Simulation summary

At the DFT-r2SCAN level, LaY2Cu (P4/mmm, tetragonal) shows a volume of 28.2 Å³ per atom.
At the PBEsol+DMFT level, a neutral S vacancy (V_{S}) in TiPtSTe3 (P3m1, trigonal) (24 atoms per supercell) shows a largest lasting moment of a d shell in the paramagnet of 0.490 μB and a largest instantaneous moment of a d shell of 1.592 μB.